Calculated properties

rhombohedral lithium vanadium niobium oxide Li₂VNbO₆ (#146); PET-OMAD-S (machine-learned potential) (remark: without LO-TO splitting); highest-frequency Γ mode without LO–TO splitting: 876 cm^-1
hexagonal tin germanide SnGe₃ (#186); r²SCAN (remark: without LO-TO splitting); highest-frequency Γ mode without LO–TO splitting: 266 cm^-1